First-principles data

collision-limit rate theory on ωB97M-V//ωB97X-D3(BJ) predicts that the gas-phase protolysis AlCl3 + (CH3)2NNH2 → Al(CH3N(CH3)NH)Cl2 + HCl (remark: this method missed its lab check on rates; no saddle was found, and the real rate may be far lower; the pair may be trapped as a complex) has a base-10 logarithm of an upper bound on the probability of reaction per collision (100 °C, high-pressure limit) of -5.0, a base-10 logarithm of an upper bound on the probability of reaction per collision (200 °C, high-pressure limit) of -4.2, a base-10 logarithm of an upper bound on the probability of reaction per collision (300 °C, high-pressure limit) of -3.6 and a base-10 logarithm of an upper bound on the probability of reaction per collision (400 °C, high-pressure limit) of -3.2. ωB97M-V//ωB97X-D3(BJ) predicts that the gas-phase ligand exchange AlH(CH3)2 + Al(C2H5)3 → Al(C2H5)(CH3)2 + AlH(C2H5)2 (remark: not checked against measurements; no saddle was found, and the real rate may be far lower) has a base-10 logarithm of an upper bound on the probability of reaction per collision (100 °C, high-pressure limit) of -0.1, a base-10 logarithm of an upper bound on the probability of reaction per collision (200 °C, high-pressure limit) of -0.1, a base-10 logarithm of an upper bound on the probability of reaction per collision (300 °C, high-pressure limit) of -0.1 and a base-10 logarithm of an upper bound on the probability of reaction per collision (400 °C, high-pressure limit) of -0.1. collision-limit rate theory on ωB97M-V//ωB97X-D3(BJ) gives the ligand redistribution NbBr₅(g) + AlCl₃(g) → NbBr₄Cl(g) + AlBrCl₂(g) (remark: not checked against measurements; no saddle was found, and the real rate may be far lower) a base-10 logarithm of an upper bound on the probability of reaction per collision (100 °C, high-pressure limit) of -0.1, a base-10 logarithm of an upper bound on the probability of reaction per collision (200 °C, high-pressure limit) of -0.1, a base-10 logarithm of an upper bound on the probability of reaction per collision (300 °C, high-pressure limit) of -0.1 and a base-10 logarithm of an upper bound on the probability of reaction per collision (400 °C, high-pressure limit) of -0.1. collision-limit rate theory on ωB97M-V//ωB97X-D3(BJ) gives the ligand redistribution ZrCl₄(g) + AlI₃(g) → ZrCl₃I(g) + AlClI₂(g) (remark: not checked against measurements; no saddle was found, and the real rate may be far lower) a base-10 logarithm of an upper bound on the probability of reaction per collision (100 °C, high-pressure limit) of -0.2, a base-10 logarithm of an upper bound on the probability of reaction per collision (200 °C, high-pressure limit) of -0.1, a base-10 logarithm of an upper bound on the probability of reaction per collision (300 °C, high-pressure limit) of -0.1 and a base-10 logarithm of an upper bound on the probability of reaction per collision (400 °C, high-pressure limit) of -0.1. collision-limit rate theory on ωB97M-V//ωB97X-D3(BJ) predicts that the gas-phase ligand exchange CoCl2 + BH3 → CoHCl + BH2Cl (remark: not checked against measurements; no saddle was found, and the real rate may be far lower) has a base-10 logarithm of an upper bound on the probability of reaction per collision (100 °C, high-pressure limit) of -7.1, a base-10 logarithm of an upper bound on the probability of reaction per collision (200 °C, high-pressure limit) of -5.4, a base-10 logarithm of an upper bound on the probability of reaction per collision (300 °C, high-pressure limit) of -4.2 and a base-10 logarithm of an upper bound on the probability of reaction per collision (400 °C, high-pressure limit) of -3.4. collision-limit rate theory on ωB97M-V//ωB97X-D3(BJ) (ωB97X-V for some structures) predicts that the protolytic elimination of HCl from MoCl₅ + HCOOH to form Mo(HCOO)Cl₄ in the gas phase (remark: this method missed its lab check on rates; no saddle was found, and the real rate may be far lower) has a base-10 logarithm of an upper bound on the probability of reaction per collision (100 °C, high-pressure limit) of -0.1, a base-10 logarithm of an upper bound on the probability of reaction per collision (200 °C, high-pressure limit) of -0.2, a base-10 logarithm of an upper bound on the probability of reaction per collision (300 °C, high-pressure limit) of -0.3 and a base-10 logarithm of an upper bound on the probability of reaction per collision (400 °C, high-pressure limit) of -0.4. collision-limit rate theory on ωB97M-V//ωB97X-D3(BJ) gives the gas-phase ligand exchange NiCl2 + BH3 → NiHCl + BH2Cl (remark: not checked against measurements; no saddle was found, and the real rate may be far lower; the pair may be trapped as a complex) a base-10 logarithm of an upper bound on the probability of reaction per collision (100 °C, high-pressure limit) of -4.6, a base-10 logarithm of an upper bound on the probability of reaction per collision (200 °C, high-pressure limit) of -3.2, a base-10 logarithm of an upper bound on the probability of reaction per collision (300 °C, high-pressure limit) of -2.4 and a base-10 logarithm of an upper bound on the probability of reaction per collision (400 °C, high-pressure limit) of -1.8.